compound & case & method & result \\
\hline
polar orthorhombic ZrO$_{2}$ (space group 29) with cation-site Ca at 6.25% and compensating O vacancies on 3.12% of the O sublattice & epitaxially strained to the (001) plane of the polar phase at +2% biaxial strain, in its own lowest-energy orientation, single Zr$_{30}$Ca$_{2}$O$_{62}$ SQS & r²SCAN+rVV10 & ECN(Ca) 6.6; average first-shell bond length of Ca 2.366 Å; ECN(Zr) 6.5; average first-shell bond length of Zr 2.145 Å; ECN(O) 3.3; average first-shell bond length of O 2.151 Å \\
orthorhombic antipolar Hf$_{0.75}$Zr$_{0.25}$O$_{2}$ (space group No. 61, Pbca) containing calcium on 3.12% of its cation sites and charge-balancing oxygen vacancies on 1.56% of its O sites & zero pressure, one Hf$_{23}$Zr$_{8}$CaO$_{63}$ SQS & r²SCAN+rVV10 & ECN(Ca) 6.0; average first-shell bond length of Ca 2.300 Å; ECN(Hf) 6.8; average first-shell bond length of Hf 2.130 Å; ECN(Zr) 6.7; average first-shell bond length of Zr 2.146 Å \\